Simulation summary

Calculations on free holes in BaGeN2 (Cmce) with HSE06 with spin–orbit coupling yield an absolute Seebeck coefficient S(T = 300 K) at doping level N = 1e+18 cm⁻³ of 578 uV/K, an absolute Seebeck coefficient S(T = 300 K) at doping level N = 1e+19 cm⁻³ of 381 uV/K, an absolute Seebeck coefficient S(T = 300 K) at doping level N = 1e+20 cm⁻³ of 195 uV/K and an absolute Seebeck coefficient S(T = 300 K) at doping level N = 1e+21 cm⁻³ of 69 uV/K.